Ce3Co2Zn2 in C2/m by r2SCAN => lattice parameter a 11.30 angstrom, unit cell dimension b 3.500 angstrom, lattice constant c 7.537 angstrom, mass density 7.793 g/cm³, nearest-neighbor distance averaged over all atoms 2.530 angstrom, β (conventional cell) 106.9 °